According to r²SCAN, SrWO$_{2}$N (space group P1, no. 1) has a single-crystal elastic constant C44 of 112 GPa, a single-crystal elastic constant C55 of 134 GPa, a single-crystal elastic constant C66 of 104 GPa, a single-crystal elastic constant C14 of 12.3 GPa, a single-crystal elastic constant C15 of 1.1 GPa and a single-crystal elastic constant C16 of -0.3 GPa.